Q: What does r²SCAN+SOC give for Ba3Zn4Ge2 (110) (No. 12) (8.2 Å thick film)?
A: The work function is 3.1 eV.

Task: estimate the r²SCAN+SOC result for HfMoAs (10-10) (No. 189) (12.2 Å thick film).
Answer: DOS within ~0.2 eV of EF 0.539 states/eV per atom

Q: What does r2SCAN give for neutral He(i) in YRuGa5 (No. 123) (cell size N_atoms = 28)?
A: The DOS within ~0.4 eV of EF is 0.310 states/eV per atom.

Q: What does r2SCAN give for Ba2Rh (10-10) (No. 164) (15.4 Å thick film)?
A: The mean nearest-neighbour (NN) spacing is 2.886 Å, the slab thickness between the outermost nuclei is 14.10 Å and the closest atom–atom distance is 2.757 Å.

Task: estimate the HSE06 result for Cr(W) in TiWCo3Al3 (No. 115) (1-in-4 replacement).
Answer: DOS within ~0.4 eV of EF 0.300 states/eV per atom, spin polarization P close to the Fermi level -15.36 %, net spin magnetization integrated over the cell 28.5 μB and largest local spin magnetic moment μ_spin 3.239 μB

Task: estimate the r²SCAN+rVV10 result for TiMo2S6 (No. 8).
Answer: DOS within ~0.2 eV of EF 0.260 states/eV per atom

Q: What does HSE06 give for the (010) face of lithium metaplumbate (Li2PbO3) (No. 15) (13.9 Å thick film)?
A: The mean nearest-neighbour (NN) spacing is 2.026 Å, the slab thickness between the outermost nuclei is 12.38 Å and the closest atom–atom distance is 1.864 Å.

Q: What does PBEsol give for SrMgPd2 (11-20) (No. 166) (13.5 Å thick film)?
A: The DOS within ~0.2 eV of EF is 0.455 states/eV per atom.

Task: estimate the HSE06 result for Hf3CoGa3 (001) (No. 12) (12.4 Å thick film) (remark: doubtful: it includes the strain energy of another functional's geometry).
Answer: surface energy σ 2.1 J m-2

Q: What does r2SCAN give for Hf2Ir2Co2ZnIn (No. 115)?
A: The total magnetic moment per atom is 0.2 Bohr magnetons per atom.

Task: estimate the PBEsol result for CuAg (No. 51).
Answer: DOS within ~0.4 eV of EF 0.321 states/eV per atom and ΔH_mix from the P63/mmc end members Ag and Cu 91.80 meV per atom

Q: What does HISS give for SrSnS2 (110) (No. 11) (8.8 Å thick film)?
A: The calculated Eg is 1.5 eV.

Task: estimate the HISS result for In6ReO12 (R-3) (remark: doubtful).
Answer: calculated maximum bandgap in the neighbourhood of the Fermi energy 2.085 eV

Task: estimate the r2SCAN result for Bi substituting for Te (next to 2 Pb and 4 Sn) in PbSnSTe (P1) (1 in 8) (remark: doubtful: it includes the strain energy of another functional's geometry).
Answer: substitutional energy 1.4 eV

Task: estimate the PBEsol result for Y(Sn) in Mn3Sn (No. 194) (1-in-6 replacement).
Answer: a 5.431 Å, length of lattice vector c 4.250 Å, mean dopant-site bond length (CN = 12) 2.810 Å and ΔV_atom/V_atom 2.484 %

Q: What does LDA give for neutral Ge(Ta) (6-fold site) in Ti3Ta3Ge4 (No. 5) (30-atom supercell, referenced to the pure elements) (remark: doubtful: it includes the strain energy of another functional's geometry)?
A: The E_f is 2.9 eV.

Task: estimate the LDA result for neutral Ga(Sb) in gallium antimonide (GaSb) (No. 136) (cell size N_atoms = 32).
Answer: calculated energy separation between the highest filled and lowest empty states 0.000 eV

Task: estimate the PBEsol result for SrLaGa2 (No. 2).
Answer: DOS within ~0.4 eV of EF 0.836 states/eV per atom

Task: estimate the PBEsol result for a neutral Ti-on-V antisite (site 2 of 2) in V2Ti2MoC5 (R3m) (40-atom cell, from the pure elements).
Answer: E_f -0.8 eV

Q: What does r2SCAN give for NbCoAl (I4mm)?
A: The DOS within ~0.4 eV of EF is 0.638 states/eV per atom, the spin polarization P close to the Fermi level is -16.93 % and the largest local spin magnetic moment μ_spin is 1.238 μB.

Task: estimate the r2SCAN result for Ru3Ni (No. 187).
Answer: formation energy 0.1 eV/atom

Q: What does PBEsol give for In(Si) in ditantalum silicide (Ta2Si) (No. 140) (25% In-doped)?
A: The DOS within ~0.4 eV of EF is 0.585 states/eV per atom.

Task: estimate the r2SCAN result for the (110) surface of Hf2NiAg3 (P4mm) (7.2 Å film).
Answer: work function 4.4 eV

Task: estimate the HSE06 result for Tl(In) in monoclinic indium tantalate (25% Tl-doped).
Answer: a 4.864 Å, lattice constant b 5.827 Å, length of lattice vector c 5.181 Å, mean dopant-site bond length (CN = 6) 2.232 Å and ΔV_atom/V_atom 1.382 %

Task: estimate the r²SCAN+rVV10 result for FeCoNi4 (110) (No. 25) (6.0 Å thick film).
Answer: total magnetic moment per atom 1.3 Bohr magnetons per atom

Task: estimate the HSE06+D3(BJ) result for Mo2Re2S5TeSe2 (No. 6).
Answer: DOS within ~0.4 eV of EF 0.309 states/eV per atom and ΔH_mix relative to Mo2Re2S5Te3 (Pm) and Mo2Re2S5Se3 (Pm) 12.77 meV per atom

Task: estimate the HSE06 result for BaBiBO4 (C2/m).
Answer: calculated maximum bandgap in the neighbourhood of the Fermi energy 4.188 eV and calculated energy separation between the highest filled and lowest empty states 4.188 eV

Q: What does MS0 give for TeAsCl (No. 156)?
A: The me* is 0.22 m_0.

Q: What does PET-OMat-S (machine-learned potential) give for AgAlSSe (No. 9)?
A: The ΘD (elastic) is 240.3 K.

Q: What does HSE06 give for neutral v(Ta) in TaFe4Zn (No. 216) (cell size N_atoms = 24)?
A: The DOS within ~0.4 eV of EF is 0.473 states/eV per atom, the spin polarization P close to the Fermi level is -27.64 %, the net spin magnetization integrated over the cell is 39.02 μB and the largest local spin magnetic moment μ_spin is 2.883 μB.

Q: What does MACE-MPA-0 (machine-learned potential) give for Rb6Li2Ag4Bi3Sb (No. 8) (remark: doubtful: it relaxed to a cell whose proportions differ from the given one's by over 8%)?
A: The highest Γ-point phonon frequency of the simulation cell is 210.4 cm^-1 and the ΔH_mix relative to Rb3LiAg2Bi2 (Pm) and Rb3LiAg2Sb2 (Pm) is 0.450 meV per atom.

Q: What does r2SCAN give for Sc2Pt5Zn (100) (No. 55) (11.1 Å thick film)?
A: The work function is 4.0 eV.